DFT results

rhombohedral Y2Co2Ni15 (space group R-3m) by r2SCAN → atomic volume 12.3 Å³/atom
orthorhombic trimanganese carbide (space group Cmcm) by r2SCAN → electric field gradient Vzz at C -1.03 ×10²¹ V/m², C quadrupolar asymmetry parameter ηQ 0.57